Calculated properties

We ran PBE on ordered Hf$_{0.5}$Ti$_{0.5}$I$_4$ [No. 3] (uniaxial strain ε = -0.5% along [100]) (remark: doubtful) and found that its effective mass of electrons is 2.32 m₀.
We ran rev-vdW-DF2 on ordered CdSe$_{0.5}$Te$_{0.5}$ [No. 12] and found that its cell volume per atom is 28 Å³/atom.